Compound; Symmetry; System; Theory; Remark; Result
bare (111)-oriented Rh; -; band of the symmetric C-H stretch of CH3 bonded to Al and Rh (one mode per cell) at the reacting site before the step Cl* + AlMe2* → AlMe2Cl (earlier: AlMe2Cl monomer dissociates at its bond to Cl), 1.0 nm² cell; rev-vdW-DF2; not checked against measurements; infrared intensity per cell for polarization perpendicular to the surface 2.4 km/mol
hydroxylated wurtzite ZnO(0001) with a bridging OH density of 5.6 × 10¹⁴ cm⁻²; -; Si atom (bonded to H and 3 Cl, and to O of the surface) of intact adsorbed SiHCl3, coverage 0.92 per nm²; HSE06 ΔSCF on r2SCAN+rVV10 geometries; "its lab check passed, but had no case like this; the slab has an unscreened polarization field; the slab's own field lowers the top's lines by roughly 0.2 eV against the substrate's; at best metastable, as a reacted form is lower; a bond of the surface opens"; Si 2p3/2 BE (vs. E_vac of the adsorbate-free surface, one-point calibration to experiment) 106.25 eV
zinc-blende ZnSe; F-43m; Ge on Zn's site, neutral, 1e20 defects/cm³; r2SCAN + T-matrix and Boltzmann transport; this method missed its lab check; "lattice thermal conductivity at 300 K with a boundary scattering length of 20 nm 3.37 W/m-K; lattice thermal conductivity at 300 K with a boundary scattering length of 100 nm 5.65 W/m-K; lattice thermal conductivity at 300 K with a boundary scattering length of 1000 nm 7.97 W/m-K"
Si_2O≡Si dangling bond near the Si(001)/HfSiO4 interface; -; 0.7 Å into the Si from interface 1, the upper (001) face of Si against HfSiO4, total charge 0, reaction: Si• + HCl → Si-Cl + H; HISS; "one path at one site in one model; not checked against measurements"; reaction energy ΔEr with non-interacting reactants and non-interacting products 0.55 eV
amorphous phase of Ir65Ta35; -; melt-quenched; LDA on PBEsol geometries; a learned potential made the glass; density of states at the Fermi level 0.63 states/(eV atom)
amorphous In-Ga-Zn-O (In:Ga:Zn = 10:1:1); -; "O atom (bonded to 3 In; 3.18 Å from the defect) at interstitial H (charge +1; as a hydroxyl; nearest metals Zn at 2.5 Å, In at 2.7 Å, In at 2.8 Å, In at 2.8 Å and In at 3.4 Å)"; LAK on r2SCAN geometries; "such values missed their lab check; a learned potential made the glass"; ¹⁷O quadrupole coupling C_Q (eQV_zz/h) 4.23 MHz
Ga2O3 in the amorphous phase; -; "O atom (bonded to 3 Ga; 1.81 Å from the defect) at interstitial H (charge +1; as a hydroxyl; nearest metals Ga at 2.4 Å, Ga at 2.5 Å, Ga at 2.8 Å, Ga at 3.0 Å and Ga at 3.1 Å)"; LAK on r2SCAN geometries; "such values missed their lab check; a learned potential made the glass; includes a lasting rearrangement of the glass"; ¹⁷O quadrupole coupling C_Q (eQV_zz/h) -4.27 MHz
cubic platinum dialuminide (PtAl2); No. 225; I bound to the Al vacancy, I next to 4 Pt and 6 Al; RPBE on rescaled r2SCAN geometries; "not checked against measurements; the lowest interstitial has a host atom off its site, which may take a high barrier to reach; in the undisturbed crystal it would dissolve less, bind to vacancies much more strongly and perhaps move faster"; "binding energy of interstitial iodine to the vacancy excluding ZPE (positive for attraction) 1.43 eV; I–vacancy binding energy (relative to interstitial I, positive for attraction, with r2SCAN ZPE correction) 1.43 eV"
out-of-plane pair of neighboring Cl_S substitutions in unsupported monolayer 2H-WS2; -; -; HSE06; not checked against measurements; E_form (neutral) relative to the isolated Cl2 molecule and α-S 3.44 eV
rutile-phase GeO2 (space group P42/mnm) with 4.17% of the Ge atoms replaced by Sb (1.5×10²¹ cm⁻³); -; periodic array of neutral dopants, at the undoped r2SCAN lattice; r2SCAN; not checked against measurements; shift of the Fermi level relative to the conduction band edge due to spin-orbit coupling (rigid-band undoped host, same electron count) 0.000 eV
alpha-Al2O3; R-3c; Mg on Al's site next to Y on Al's site, charge +2, spin 3/2, about C1 symmetry, nucleus: Y with 8 O at 2.07 to 3.00 Å, part of the defect, 3.05 Å from the atom with the most spin; HSE06; -; "site spin magnetisation (Voronoi-cell integration) 0.016 electrons; s contribution to the site's PAW-sphere spin magnetisation 0.003 electrons; spin-up minus spin-down p occupation in the atom's PAW sphere 0.025 electrons; d-projected spin magnetization within the atom's PAW sphere 0.017 electrons; f-orbital spin population in the atom's PAW sphere 0.005 electrons"
amorphous In-Ga-Zn oxide (In:Ga:Zn = 3:1:2); -; "O atom (of a hydroxyl; neighbours Zn at 2.09 Å (which has 5 O), In at 2.21 Å (6 O), In at 2.39 Å (6 O); H at 0.972 Å; 0.97 Å from the defect) at interstitial H (charge -1; as a hydroxyl; nearest metals In at 2.5 Å, In at 2.6 Å, Zn at 2.6 Å, Zn at 2.7 Å and Zn at 2.7 Å)"; LAK ΔSCF on r2SCAN geometries; "a learned potential made the glass; metals trap two of the electrons, and in HSE06 such forms are almost never as stable as charge +1; includes a lasting rearrangement of the glass; without the cell's charged background, about 0.2 eV higher per unit of positive charge"; ΔBE(O 1s) relative to the O mean in the defect-free film 1.53 eV
hydroxylated (101) face of α-cristobalite SiO2 with 4.9 OH nm⁻² present as single silanols; -; "band of the Si-O stretch of OH bonded to Si (the higher in wavenumber of 2 such; one mode per cell) at the reacting site after the step O-H* + Hf(MeCp)2Me(OMe) → O-Hf(MeCp)Me(OMe)* + MeCpH, 1.6 nm² cell"; PBEsol; "such values missed their lab check in r2SCAN+rVV10; the product may have lower forms"; harm. freq. 944 1/cm
4H-SiC; P63mc; S on C's site next to interstitial O, 4H polytype, charge +1, spin 1/2, on the quasi-cubic site of C, about C1 symmetry, nucleus: C with 4 Si at 1.86 to 1.90 Å, 2.73 Å from the atom with the most spin; DD-PBE0 on HSE06 geometries; this charge is never the stable one; "A_iso(¹³C) 30.0 MHz; b(¹³C) (where A∥ = a + 2b) 5.87 MHz; site spin magnetisation (Voronoi-cell integration) 0.056 electrons"
amorphous SiOₓ with x = 1.75 (modelled as Si40O70); -; reaction Si-O + H2 → Si-H + H-O of one molecule with one Si-O bond, at one 1.61 Å bond picked as typical, with the attacked Si bonded to 4 O, and the leaving O to 2 Si at an angle of 123° to the bond, in the product; r2SCAN+rVV10; the glass is a bond-switching model; "leaving-group distance d(Si–O_lg) at the attacked Si 2.89 Å; distance of the molecule's attacking hydrogen atom from the attacked silicon atom 1.43 Å; distance d(H–H) between the molecule's attacking atom and the atom being transferred 3.10 Å; distance between the leaving-group oxygen and the transferring hydrogen 0.97 Å"
tetragonal TiAlN2; No. 141; S bound to the Ti vacancy, S next to 2 N, one Al atom moved from its own site to a site of Ti; r2SCAN; -; "shortest sulfur-nitrogen distance 1.68 Å; off-center displacement of S from the vacancy at the nearest ideal Al site 1.14 Å"